Simulation summary

[rev-vdW-DF2] Hf2VS4Te2 [Cm]: theoretical density = 6.028 g/cc, avg. NN distance r_NN = 2.536 Å, a-axis lattice constant = 14.02 Å, b-axis length = 3.572 Å, lattice constant c = 9.406 Å, β (conventional cell) = 112.3 deg